According to r²SCAN, from the Fermi surface, Y₄ZrNi₂₅ (Cmmm, #65) has a mean plasma frequency of 3.60 eV.
At the r²SCAN, from the Fermi surface level, AuBe5-type HfNi₅ shows a mean plasma frequency of 2.84 eV.
At the r²SCAN, from the Fermi surface level, LuHfCuAl₃ (R3m, #160) shows a mean plasma frequency of 4.22 eV.
At the r²SCAN, from the Fermi surface level, MnFe₃Co₄ (R3̄m, #166) shows a mean plasma frequency of 5.89 eV.
At the r²SCAN, from the Fermi surface level, Ta₂MnAl₃ (P6₃/mmc, #194) shows a mean plasma frequency of 2.23 eV.
According to r²SCAN, from the Fermi surface, Ta2IrAl3 (P63/mmc) has a mean plasma frequency of 3.27 eV.
At the r²SCAN, from the Fermi surface level, TaNi (R3̄m, #166) shows a mean plasma frequency of 1.84 eV.
At the r²SCAN, from the Fermi surface level, PaNi5 (P6/mmm) shows a mean plasma frequency of 3.20 eV.
According to r²SCAN, from the Fermi surface, full-Heusler Ru₂HfAl has a mean plasma frequency of 4.77 eV.
At the r²SCAN, from the Fermi surface level, Fe₂Al₃ (C2/m, #12) shows a mean plasma frequency of 2.72 eV.
According to r²SCAN, from the Fermi surface, YRu₂Si₂ (I4/mmm, #139) has a mean plasma frequency of 4.72 eV.
According to r²SCAN, from the Fermi surface, VRu₃Ir₂ (Cmcm, #63) has a mean plasma frequency of 4.46 eV.
At the r²SCAN, from the Fermi surface level, ScNi (Pm3̄m, #221) shows a mean plasma frequency of 6.58 eV.
At the r²SCAN, from the Fermi surface level, Mn₅Co₆Si (Immm, #71) shows a mean plasma frequency of 2.57 eV.
At the r²SCAN, from the Fermi surface level, CoGa₂ (P4/mmm, #123) shows a mean plasma frequency of 5.90 eV.
According to r²SCAN, from the Fermi surface, TiCoRu₂Al₂ (P3m1, #156) has a mean plasma frequency of 3.54 eV.